DFT results

HSE06 on r2SCAN geometries run on non-crystalline HfO2 bearing 6.7 OH nm⁻², then with F in place of OH at 6.7 nm⁻², recoil ejection of HfF4 from the surface, outward-normal kick to the whole HfF4 group incl. shared ligands, 2 Hf-O and 3 F-Hf bonds to the surface, Hf 1.90 Å below the highest atom, 1.19 nm² cell, 0 K (remark: not checked against measurements; a learned potential made the glass) finished: unrelaxed removal energy of neutral HfF4 (all atoms fixed) = 12.74 eV
r2SCAN run on initially bare Cu(111), then modified (added Br: 4.6 per nm²), recoil ejection of CuBr from the surface, kick along the outward normal to the group CuBr as a whole with ligands that it shared with its neighbours, which has 9 Cu-Cu and 2 Br-Cu bonds to the surface and whose Cu lies 2.02 Å below the highest atom, 0.66 nm² cell at 0 K (remark: this method missed its lab check on differences between elements' cohesive energies) finished: unrelaxed removal energy of neutral CuBr (all atoms fixed) = 4.84 eV
r2SCAN+rVV10 on r2SCAN geometries run on graphite(0001) slab, recoil ejection of C from the surface, topmost C atom kicked along the outward surface normal, bonded by 3 C-C bonds, 1.30 nm² supercell, T = 0 K (remark: the same calculation in r2SCAN missed its lab check on differences between elements' cohesive energies) finished: energy cost of removing a neutral carbon atom with all atomic positions fixed = 16.26 eV
HSE06 on r2SCAN geometries run on Si(111) surface capped with one H per outermost atom and then modified by adding HCl at an areal density of 3.5 nm⁻², recoil ejection of SiH3 from the surface, surface-normal impulse toward the vacuum on all of SiH3, linked to the slab by 1 Si–Si bond, its Si located 0.89 Å below the uppermost atom, 1.15 nm² cell at 0 K (remark: the same calculation in r2SCAN missed its lab check on differences between elements' cohesive energies) finished: unrelaxed removal energy of neutral SiH3 (all atoms fixed) = 3.04 eV